Simulation summary

[r²SCAN+rVV10//rev-vdW-DF2] BCl(a) + H(a) → HCl(a) + B(a) on Rh(111) (remark: not checked against measurements; the slab's lower magnetic state isn't used): reaction energy (each species adsorbed separately) = 1.77 eV
[r²SCAN+rVV10//rev-vdW-DF2] the reaction MoF5* + SiCl3* → MoF4* + SiCl3F* on Si-terminated hexagonal MoSi2(10-11) (remark: this method puts whole depositions too far uphill; the surface itself rearranges): reaction energy (each species adsorbed separately) = -0.15 eV
[r²SCAN+rVV10//rev-vdW-DF2] dissociation of adsorbed CH2CHC(C)O into adsorbed CHCHC(C)O and H on Ru(10-15) (remark: not checked against measurements): reaction energy (each species adsorbed separately) = 0.00 eV
[RPBE//rev-vdW-DF2] SiCl3OH* → SiCl3* + OH* on Si-terminated Mo3Si(110) (remark: not checked against measurements): reaction energy (each species adsorbed separately) = -0.51 eV